Simulation summary

compound  system  functional  remark  ¹⁷O quadrupole coupling constant (C_Q) [MHz]
amorphous InGaZnO$_{4}$ generated with a cooling rate of 3 K/ps  O atom (bonded to 1 In, 1 Ga and 2 Zn; 2.64 Å from the defect) at an O vacancy holding one H (charge -1; as H on metal; the missing O was bonded to 2 In and 1 Zn; nearest metals Zn at 1.4 Å, Ga at 1.5 Å, In at 2.4 Å, Zn at 2.9 Å and Zn at 3.5 Å)  LAK on r2SCAN geometries  such values missed their lab check; a learned potential made the glass; metals trap two of the electrons, and in HSE06 such forms are almost never as stable as charge +1  2.28